Relaxed structures from a DFT study of these cases:
- MoCl5 adsorbed on a full inhibitor layer of methanesulfonic acid (bound by MeSO3H → CH3SO3* + ½ H2; 5.6 per nm²) on bare TiN(100)
- the reaction [CH3O3S]* + MoCl5 → Cl* + [CH3O3S]MoCl4* at a full inhibitor layer of methanesulfonic acid (bound by MeSO3H → CH3SO3* + ½ H2; 5.6 per nm²) on bare TiN(100)
- the reaction MoCl5 → MoCl4* + Cl* at a full inhibitor layer of methanesulfonic acid (bound by MeSO3H → CH3SO3* + ½ H2; 5.6 per nm²) on bare TiN(100)
- MoCl5 adsorbed on a full inhibitor layer of methanesulfonic acid (bound by MeSO3H → CH3SO3* + ½ H2; 5.6 per nm²), less one molecule per cell, on bare TiN(100)
- the reaction MoCl5 → MoCl4* + Cl* at a full inhibitor layer of methanesulfonic acid (bound by MeSO3H → CH3SO3* + ½ H2; 5.6 per nm²), less one molecule per cell, on bare TiN(100)
- the reaction [CH3O3S]* + MoCl5 → Cl* + [CH3O3S]MoCl4* at a full inhibitor layer of methanesulfonic acid (bound by MeSO3H → CH3SO3* + ½ H2; 5.6 per nm²), less one molecule per cell, on bare TiN(100)

They can include metastable forms and reference structures, such as a clean host or a free molecule. Learned potentials proposed many of the starting structures, and made any amorphous part.

A slab (C9Cl5H27MoN80O27S9Ti80, net moment 1.9 μB), relaxed in r2SCAN+rVV10 with the first 80 atoms held:
238
Lattice="13.3585 0 0 0 13.3585 0 0 0 27.5" pbc="T T F"
N 0 0 6
N 6.679 0 6
Ti 4.676 0.668 6
Ti 11.355 0.668 6
N 2.672 1.336 6
N 9.351 1.336 6
Ti 0.668 2.004 6
Ti 7.347 2.004 6
N 5.343 2.672 6
N 12.023 2.672 6
Ti 3.34 3.34 6
Ti 10.019 3.34 6
N 1.336 4.008 6
N 8.015 4.008 6
Ti 6.011 4.676 6
Ti 12.691 4.676 6
N 4.008 5.343 6
N 10.687 5.343 6
Ti 2.004 6.011 6
Ti 8.683 6.011 6
N 0 6.679 6
N 6.679 6.679 6
Ti 4.676 7.347 6
Ti 11.355 7.347 6
N 2.672 8.015 6
N 9.351 8.015 6
Ti 0.668 8.683 6
Ti 7.347 8.683 6
N 5.343 9.351 6
N 12.023 9.351 6
Ti 3.34 10.019 6
Ti 10.019 10.019 6
N 1.336 10.687 6
N 8.015 10.687 6
Ti 6.011 11.355 6
Ti 12.691 11.355 6
N 4.008 12.023 6
N 10.687 12.023 6
Ti 2.004 12.691 6
Ti 8.683 12.691 6
Ti 0 0 8.112
Ti 6.679 0 8.112
N 4.676 0.668 8.112
N 11.355 0.668 8.112
Ti 2.672 1.336 8.112
Ti 9.351 1.336 8.112
N 0.668 2.004 8.112
N 7.347 2.004 8.112
Ti 5.343 2.672 8.112
Ti 12.023 2.672 8.112
N 3.34 3.34 8.112
N 10.019 3.34 8.112
Ti 1.336 4.008 8.112
Ti 8.015 4.008 8.112
N 6.011 4.676 8.112
N 12.691 4.676 8.112
Ti 4.008 5.343 8.112
Ti 10.687 5.343 8.112
N 2.004 6.011 8.112
N 8.683 6.011 8.112
Ti 0 6.679 8.112
Ti 6.679 6.679 8.112
N 4.676 7.347 8.112
N 11.355 7.347 8.112
Ti 2.672 8.015 8.112
Ti 9.351 8.015 8.112
N 0.668 8.683 8.112
N 7.347 8.683 8.112
Ti 5.343 9.351 8.112
Ti 12.023 9.351 8.112
N 3.34 10.019 8.112
N 10.019 10.019 8.112
Ti 1.336 10.687 8.112
Ti 8.015 10.687 8.112
N 6.011 11.355 8.112
N 12.691 11.355 8.112
Ti 4.008 12.023 8.112
Ti 10.687 12.023 8.112
N 2.004 12.691 8.112
N 8.683 12.691 8.112
Ti 4.679 0.664 10.224
Ti 11.348 0.664 10.228
Ti 0.669 1.997 10.222
Ti 7.349 2.012 10.229
Ti 3.339 3.344 10.225
Ti 10.024 3.342 10.223
Ti 6.013 4.675 10.225
Ti 12.691 4.677 10.222
Ti 1.999 6.009 10.224
Ti 8.674 5.998 10.222
Ti 4.667 7.349 10.228
Ti 11.365 7.324 10.216
N 9.352 8.017 10.244
Ti 0.684 8.681 10.221
Ti 7.331 8.684 10.221
N 12.02 9.35 10.243
Ti 3.345 10.017 10.225
Ti 10.005 10.044 10.226
Ti 6.018 11.359 10.232
Ti 12.698 11.367 10.218
Ti 2.004 12.693 10.225
Ti 8.683 12.687 10.227
N 6.683 0.003 10.263
N 13.357 0.002 10.257
N 2.675 1.337 10.259
N 9.35 1.336 10.261
N 5.343 2.672 10.259
N 12.024 2.67 10.259
N 1.334 4.005 10.259
N 8.017 4.006 10.262
N 4.008 5.345 10.261
N 10.685 5.341 10.255
N 0.003 6.68 10.255
N 6.675 6.68 10.259
N 2.672 8.013 10.262
N 5.341 9.354 10.26
N 1.339 10.687 10.256
N 8.011 10.686 10.26
N 4.009 12.021 10.261
N 10.689 12.025 10.259
Ti 9.358 8.019 12.236
Ti 12.014 9.347 12.235
N 4.687 0.651 12.287
N 11.344 0.682 12.296
N 0.679 1.981 12.276
N 7.341 2.03 12.291
N 10.031 3.325 12.285
N 3.33 3.359 12.289
N 6.022 4.661 12.289
N 12.681 4.693 12.286
N 2.008 5.992 12.286
N 8.675 6.04 12.29
N 4.659 7.368 12.293
N 11.349 7.357 12.332
N 0.649 8.704 12.29
N 7.36 8.663 12.289
N 3.345 10 12.289
N 12.698 11.329 12.284
N 6.007 11.376 12.301
N 1.995 12.71 12.29
N 8.694 12.672 12.289
Ti 6.684 0.001 12.383
Ti 2.675 1.336 12.374
Ti 9.355 1.338 12.38
Ti 5.346 2.674 12.373
Ti 12.022 2.67 12.379
Ti 1.335 4.006 12.378
Ti 8.026 4.02 12.392
Ti 4.004 5.346 12.378
Ti 10.695 5.357 12.38
Ti 6.673 6.682 12.376
Ti 13.344 6.682 12.379
Ti 2.658 8.014 12.393
Ti 5.346 9.352 12.38
N 10.023 10.008 12.351
Ti 1.337 10.689 12.371
Ti 8.023 10.677 12.387
Ti 4.008 12.022 12.376
Ti 10.686 12.009 12.384
Ti 13.353 13.352 12.377
O 6.935 0.154 14.381
O 9.117 1.239 14.379
O 2.935 1.451 14.383
O 5.106 2.55 14.38
O 12.292 2.74 14.364
O 1.119 3.828 14.366
O 8.304 4.18 14.382
O 10.499 5.243 14.364
O 4.241 5.453 14.388
O 6.401 6.575 14.377
O 0.193 6.765 14.364
O 2.363 7.878 14.385
O 5.604 9.469 14.378
O 7.806 10.527 14.4
O 1.579 10.82 14.374
O 3.767 11.885 14.386
O 10.937 12.081 14.393
O 13.106 13.201 14.374
S 7.955 0.845 15.238
S 3.958 2.128 15.241
S 13.322 3.407 15.229
S 9.314 4.921 15.218
S 5.256 6.148 15.241
S 1.164 7.516 15.22
S 6.627 10.138 15.246
S 2.609 11.473 15.24
S 11.955 12.79 15.242
Cl 10.665 8.716 15.689
H 4.982 0.079 15.793
H 0.985 1.35 15.782
H 6.326 4.127 15.801
H 7.683 8.121 15.831
H 3.603 9.408 15.781
H 12.932 10.732 15.83
H 8.957 12.17 15.821
H 10.288 2.917 15.93
H 2.182 5.532 15.928
O 8.766 6.077 15.858
O 0.568 8.646 15.863
O 11.404 0.523 15.985
O 7.414 1.944 15.982
O 3.422 3.201 16.024
O 12.789 4.477 16.002
O 4.698 7.218 16.012
O 6.084 11.234 15.992
O 2.082 12.549 16.026
C 4.567 0.917 16.346
C 0.566 2.189 16.329
C 3.19 10.243 16.34
C 9.861 3.787 16.426
C 5.902 4.963 16.353
C 1.742 6.395 16.425
C 7.222 8.948 16.365
C 12.544 11.598 16.362
C 8.537 13.01 16.364
H 3.718 0.604 16.95
H 5.331 1.409 16.944
H 13.07 1.881 16.927
H 1.322 2.683 16.934
H 6.667 5.48 16.93
H 6.37 8.607 16.949
H 2.327 9.935 16.929
H 9.296 0.132 16.975
H 8.985 3.513 17.01
H 10.599 4.321 17.024
H 5.072 4.64 16.977
H 0.873 6.125 17.024
H 2.488 6.931 17.009
H 7.942 9.473 16.994
H 3.951 10.717 16.955
H 11.688 11.338 16.986
H 13.324 12.075 16.951
H 7.684 12.693 16.958
Cl 11.811 6.432 17.942
Mo 10.761 8.519 17.983
Cl 9.679 10.676 18.217
Cl 9.002 7.619 19.087
Cl 12.53 9.39 19.094

A slab (C9Cl5H27MoN80O27S9Ti80, net moment 2 μB), relaxed in r2SCAN+rVV10 with the first 80 atoms held:
238
Lattice="13.3585 0 0 0 13.3585 0 0 0 27.5" pbc="T T F"
N 0 0 6
N 6.679 0 6
Ti 4.676 0.668 6
Ti 11.355 0.668 6
N 2.672 1.336 6
N 9.351 1.336 6
Ti 0.668 2.004 6
Ti 7.347 2.004 6
N 5.343 2.672 6
N 12.023 2.672 6
Ti 3.34 3.34 6
Ti 10.019 3.34 6
N 1.336 4.008 6
N 8.015 4.008 6
Ti 6.011 4.676 6
Ti 12.691 4.676 6
N 4.008 5.343 6
N 10.687 5.343 6
Ti 2.004 6.011 6
Ti 8.683 6.011 6
N 0 6.679 6
N 6.679 6.679 6
Ti 4.676 7.347 6
Ti 11.355 7.347 6
N 2.672 8.015 6
N 9.351 8.015 6
Ti 0.668 8.683 6
Ti 7.347 8.683 6
N 5.343 9.351 6
N 12.023 9.351 6
Ti 3.34 10.019 6
Ti 10.019 10.019 6
N 1.336 10.687 6
N 8.015 10.687 6
Ti 6.011 11.355 6
Ti 12.691 11.355 6
N 4.008 12.023 6
N 10.687 12.023 6
Ti 2.004 12.691 6
Ti 8.683 12.691 6
Ti 0 0 8.112
Ti 6.679 0 8.112
N 4.676 0.668 8.112
N 11.355 0.668 8.112
Ti 2.672 1.336 8.112
Ti 9.351 1.336 8.112
N 0.668 2.004 8.112
N 7.347 2.004 8.112
Ti 5.343 2.672 8.112
Ti 12.023 2.672 8.112
N 3.34 3.34 8.112
N 10.019 3.34 8.112
Ti 1.336 4.008 8.112
Ti 8.015 4.008 8.112
N 6.011 4.676 8.112
N 12.691 4.676 8.112
Ti 4.008 5.343 8.112
Ti 10.687 5.343 8.112
N 2.004 6.011 8.112
N 8.683 6.011 8.112
Ti 0 6.679 8.112
Ti 6.679 6.679 8.112
N 4.676 7.347 8.112
N 11.355 7.347 8.112
Ti 2.672 8.015 8.112
Ti 9.351 8.015 8.112
N 0.668 8.683 8.112
N 7.347 8.683 8.112
Ti 5.343 9.351 8.112
Ti 12.023 9.351 8.112
N 3.34 10.019 8.112
N 10.019 10.019 8.112
Ti 1.336 10.687 8.112
Ti 8.015 10.687 8.112
N 6.011 11.355 8.112
N 12.691 11.355 8.112
Ti 4.008 12.023 8.112
Ti 10.687 12.023 8.112
N 2.004 12.691 8.112
N 8.683 12.691 8.112
Ti 4.676 0.666 10.226
Ti 11.351 0.675 10.225
Ti 0.669 1.995 10.228
Ti 7.345 2.01 10.229
Ti 3.339 3.344 10.23
Ti 10.018 3.341 10.228
Ti 6.017 4.675 10.231
Ti 12.692 4.674 10.225
Ti 2.008 6.005 10.223
Ti 8.684 6.023 10.234
Ti 11.344 7.326 10.209
Ti 4.671 7.352 10.234
Ti 0.683 8.676 10.222
Ti 7.357 8.675 10.232
N 12.02 9.349 10.241
Ti 3.34 10.016 10.226
Ti 9.995 10.024 10.21
Ti 6.01 11.357 10.23
Ti 12.696 11.367 10.22
N 10.686 12.025 10.248
Ti 2.003 12.692 10.228
Ti 8.682 12.692 10.222
N 6.679 0.003 10.258
N 13.356 0.001 10.258
N 2.673 1.337 10.259
N 9.348 1.338 10.258
N 5.342 2.673 10.26
N 12.024 2.672 10.259
N 1.334 4.003 10.26
N 8.018 4.013 10.265
N 4.012 5.345 10.261
N 10.684 5.337 10.258
N 0.001 6.677 10.251
N 6.678 6.68 10.264
N 2.673 8.012 10.259
N 9.354 8.017 10.268
N 5.347 9.351 10.262
N 1.336 10.686 10.253
N 8.006 10.689 10.255
N 4.006 12.021 10.26
Ti 12.014 9.345 12.231
N 4.682 0.651 12.291
N 11.343 0.682 12.292
N 0.674 1.98 12.291
N 7.34 2.027 12.299
N 10.028 3.321 12.288
N 3.329 3.358 12.296
N 6.022 4.661 12.295
N 12.681 4.688 12.292
N 2.009 5.992 12.287
N 8.684 6.045 12.306
N 11.379 7.33 12.262
N 4.663 7.368 12.3
N 0.645 8.699 12.295
N 7.371 8.668 12.303
N 3.346 9.999 12.292
N 10.017 10.053 12.259
N 12.689 11.325 12.292
N 5.999 11.375 12.296
N 1.99 12.706 12.295
N 8.688 12.676 12.284
Ti 6.681 0.003 12.369
Ti 2.67 1.334 12.371
Ti 9.35 1.333 12.369
Ti 5.34 2.672 12.372
Ti 12.025 2.668 12.375
Ti 1.333 4.004 12.376
Ti 8.019 4.006 12.386
Ti 4.01 5.348 12.375
Ti 10.69 5.347 12.379
Ti 6.688 6.686 12.378
Ti 13.349 6.676 12.364
Ti 2.654 8.012 12.379
Ti 5.337 9.354 12.371
Ti 1.335 10.684 12.36
Ti 8.013 10.688 12.365
Ti 4.003 12.022 12.372
Ti 10.68 12.016 12.353
Ti 13.345 13.342 12.37
Ti 9.382 8.036 12.462
O 6.932 0.125 14.391
O 9.122 1.199 14.4
O 2.923 1.446 14.39
O 5.1 2.541 14.391
O 12.27 2.753 14.392
O 1.092 3.851 14.39
O 8.287 4.134 14.391
O 10.48 5.194 14.386
O 4.247 5.465 14.396
O 6.425 6.561 14.393
O 0.189 6.751 14.369
O 2.355 7.882 14.395
O 5.597 9.475 14.389
O 7.766 10.595 14.395
O 1.577 10.791 14.376
O 3.749 11.891 14.4
O 10.863 12.101 14.372
O 13.072 13.151 14.401
Cl 10.048 8.389 14.674
S 7.957 0.797 15.245
S 3.949 2.117 15.244
S 9.318 4.816 15.242
S 5.275 6.137 15.248
S 1.175 7.475 15.223
S 6.619 10.15 15.243
S 2.598 11.451 15.243
S 11.94 12.674 15.243
S 13.31 3.407 15.25
H 12.859 10.523 15.521
H 0.972 1.338 15.745
H 4.976 0.068 15.787
H 10.309 2.763 15.834
H 6.311 4.094 15.788
H 7.65 8.093 15.781
H 3.633 9.397 15.761
H 8.951 12.108 15.817
H 2.236 5.479 15.851
O 0.573 8.564 15.937
O 7.423 1.877 16.024
O 3.414 3.186 16.038
O 8.779 5.904 16.001
O 4.736 7.207 16.039
O 6.071 11.205 16.047
O 11.458 0.32 16.146
O 12.787 4.458 16.069
O 2.048 12.502 16.051
C 12.487 11.303 16.179
C 4.553 0.898 16.345
C 0.557 2.162 16.318
C 5.897 4.928 16.349
C 7.253 8.94 16.334
C 3.197 10.215 16.329
C 9.899 3.613 16.374
C 1.795 6.321 16.382
C 8.54 12.947 16.371
H 11.621 10.952 16.737
H 13.277 11.646 16.843
H 3.698 0.574 16.934
H 13.062 1.831 16.905
H 1.319 2.634 16.934
H 6.668 5.423 16.934
H 8.04 9.433 16.901
H 2.336 9.877 16.901
H 9.305 0.071 16.973
H 5.309 1.386 16.955
H 9.039 3.319 16.971
H 10.664 4.106 16.968
H 5.057 4.608 16.96
H 0.953 6.002 16.99
H 2.55 6.847 16.962
H 6.43 8.64 16.978
H 3.944 10.694 16.957
H 7.68 12.641 16.962
Cl 11.568 6.888 17.653
Cl 9.956 10.045 18.744
Mo 10.184 7.829 19.109
Cl 8.159 6.869 19.162
Cl 11.075 7.627 21.153

A slab (C9Cl5H27MoN80O27S9Ti80, net moment 2 μB), relaxed in r2SCAN+rVV10 with the first 80 atoms held:
238
Lattice="13.3585 0 0 0 13.3585 0 0 0 27.5" pbc="T T F"
N 0 0 6
N 6.679 0 6
Ti 4.676 0.668 6
Ti 11.355 0.668 6
N 2.672 1.336 6
N 9.351 1.336 6
Ti 0.668 2.004 6
Ti 7.347 2.004 6
N 5.343 2.672 6
N 12.023 2.672 6
Ti 3.34 3.34 6
Ti 10.019 3.34 6
N 1.336 4.008 6
N 8.015 4.008 6
Ti 6.011 4.676 6
Ti 12.691 4.676 6
N 4.008 5.343 6
N 10.687 5.343 6
Ti 2.004 6.011 6
Ti 8.683 6.011 6
N 0 6.679 6
N 6.679 6.679 6
Ti 4.676 7.347 6
Ti 11.355 7.347 6
N 2.672 8.015 6
N 9.351 8.015 6
Ti 0.668 8.683 6
Ti 7.347 8.683 6
N 5.343 9.351 6
N 12.023 9.351 6
Ti 3.34 10.019 6
Ti 10.019 10.019 6
N 1.336 10.687 6
N 8.015 10.687 6
Ti 6.011 11.355 6
Ti 12.691 11.355 6
N 4.008 12.023 6
N 10.687 12.023 6
Ti 2.004 12.691 6
Ti 8.683 12.691 6
Ti 0 0 8.112
Ti 6.679 0 8.112
N 4.676 0.668 8.112
N 11.355 0.668 8.112
Ti 2.672 1.336 8.112
Ti 9.351 1.336 8.112
N 0.668 2.004 8.112
N 7.347 2.004 8.112
Ti 5.343 2.672 8.112
Ti 12.023 2.672 8.112
N 3.34 3.34 8.112
N 10.019 3.34 8.112
Ti 1.336 4.008 8.112
Ti 8.015 4.008 8.112
N 6.011 4.676 8.112
N 12.691 4.676 8.112
Ti 4.008 5.343 8.112
Ti 10.687 5.343 8.112
N 2.004 6.011 8.112
N 8.683 6.011 8.112
Ti 0 6.679 8.112
Ti 6.679 6.679 8.112
N 4.676 7.347 8.112
N 11.355 7.347 8.112
Ti 2.672 8.015 8.112
Ti 9.351 8.015 8.112
N 0.668 8.683 8.112
N 7.347 8.683 8.112
Ti 5.343 9.351 8.112
Ti 12.023 9.351 8.112
N 3.34 10.019 8.112
N 10.019 10.019 8.112
Ti 1.336 10.687 8.112
Ti 8.015 10.687 8.112
N 6.011 11.355 8.112
N 12.691 11.355 8.112
Ti 4.008 12.023 8.112
Ti 10.687 12.023 8.112
N 2.004 12.691 8.112
N 8.683 12.691 8.112
Ti 4.676 0.666 10.222
Ti 11.35 0.675 10.227
Ti 0.669 1.994 10.226
Ti 7.347 2.013 10.232
Ti 3.342 3.346 10.227
Ti 10.018 3.344 10.239
Ti 6.021 4.675 10.235
Ti 12.691 4.676 10.227
Ti 2.009 6.006 10.221
Ti 8.684 6.022 10.236
Ti 11.341 7.325 10.215
Ti 4.671 7.352 10.233
Ti 0.684 8.675 10.218
Ti 7.356 8.672 10.228
N 12.021 9.348 10.235
Ti 3.338 10.016 10.222
Ti 9.994 10.02 10.212
Ti 6.009 11.356 10.226
Ti 12.696 11.369 10.215
N 10.686 12.022 10.249
Ti 2.002 12.693 10.225
Ti 8.683 12.69 10.22
N 6.679 0.003 10.254
N 13.355 0.001 10.257
N 2.673 1.337 10.257
N 9.348 1.339 10.257
N 5.344 2.674 10.26
N 12.024 2.673 10.26
N 1.335 4.004 10.257
N 8.02 4.013 10.274
N 4.014 5.345 10.261
N 10.685 5.337 10.264
N 0 6.677 10.252
N 6.677 6.679 10.265
N 2.674 8.012 10.258
N 9.353 8.016 10.261
N 5.346 9.351 10.259
N 1.335 10.686 10.251
N 8.006 10.687 10.255
N 4.005 12.022 10.258
Ti 12.018 9.346 12.217
N 4.681 0.65 12.284
N 11.343 0.679 12.296
N 0.68 1.979 12.282
N 7.339 2.027 12.301
N 10.028 3.323 12.317
N 3.333 3.359 12.291
N 6.024 4.662 12.304
N 12.686 4.69 12.294
N 2.011 5.993 12.283
N 8.683 6.039 12.306
N 11.374 7.342 12.284
N 4.665 7.37 12.3
N 0.647 8.699 12.29
N 7.362 8.669 12.293
N 3.342 10 12.288
N 10.022 10.039 12.28
N 12.69 11.326 12.285
N 5.995 11.376 12.288
N 1.988 12.707 12.29
N 8.686 12.67 12.277
Ti 2.669 1.333 12.368
Ti 9.346 1.329 12.362
Ti 5.343 2.674 12.372
Ti 12.033 2.671 12.372
Ti 1.344 4.008 12.368
Ti 8.028 4.014 12.395
Ti 4.014 5.35 12.38
Ti 10.691 5.348 12.384
Ti 6.685 6.685 12.385
Ti 13.35 6.674 12.366
Ti 2.654 8.012 12.379
Ti 5.333 9.356 12.366
Ti 1.334 10.685 12.357
Ti 8.013 10.687 12.364
Ti 3.999 12.023 12.37
Ti 10.68 12.013 12.353
Ti 13.344 13.341 12.369
Ti 6.672 13.357 12.357
Ti 9.366 8.027 12.466
O 6.895 0.106 14.377
O 9.091 1.142 14.376
O 2.924 1.446 14.383
O 5.1 2.537 14.385
O 12.343 2.747 14.374
O 1.152 3.85 14.381
O 10.498 5.22 14.444
O 4.252 5.481 14.391
O 6.444 6.563 14.408
O 0.198 6.741 14.364
O 2.358 7.882 14.391
O 5.571 9.502 14.379
O 7.743 10.616 14.392
O 1.562 10.797 14.371
O 3.73 11.899 14.392
O 10.869 12.075 14.377
O 13.071 13.138 14.402
O 8.291 4.215 14.471
Cl 9.761 8.242 14.699
S 7.92 0.776 15.227
S 3.945 2.124 15.24
S 0.014 3.405 15.241
S 1.168 7.493 15.215
S 6.569 10.22 15.228
S 2.582 11.46 15.239
S 11.931 12.681 15.244
S 9.439 4.651 15.311
S 5.282 6.14 15.255
H 10.397 2.519 15.424
H 12.863 10.546 15.608
H 4.959 0.075 15.804
H 1.008 1.325 15.754
H 6.28 4.076 15.77
H 3.616 9.406 15.767
H 8.915 12.101 15.835
H 2.218 5.517 15.91
H 7.502 8.168 15.897
O 0.549 8.6 15.884
O 7.395 1.876 15.982
O 3.411 3.201 16.019
O 4.745 7.211 16.043
O 6.005 11.312 15.967
O 2.033 12.513 16.043
O 11.431 0.352 16.108
C 10.079 3.265 16.137
O 12.846 4.459 16.052
C 12.474 11.344 16.234
C 0.593 2.155 16.318
C 5.891 4.915 16.339
C 3.179 10.227 16.329
C 4.537 0.912 16.353
O 9.009 5.565 16.374
C 1.774 6.374 16.413
C 7.141 9.061 16.396
C 8.505 12.95 16.375
H 10.918 3.625 16.723
H 9.278 2.897 16.77
H 11.603 11.004 16.793
H 3.676 0.597 16.939
H 13.081 1.835 16.887
H 6.675 5.392 16.922
H 2.315 9.892 16.901
H 13.25 11.716 16.899
H 9.273 0.09 16.961
H 5.29 1.402 16.966
H 1.343 2.618 16.954
H 5.055 4.614 16.965
H 0.924 6.079 17.024
H 2.525 6.917 16.984
H 6.292 8.834 17.035
H 7.941 9.541 16.958
H 3.92 10.709 16.962
H 7.651 12.658 16.981
Cl 11.458 7.118 17.384
Mo 9.76 6.198 18.53
Cl 7.672 7.043 18.714
Cl 9.889 4.063 19.241
Cl 10.432 7.053 20.534
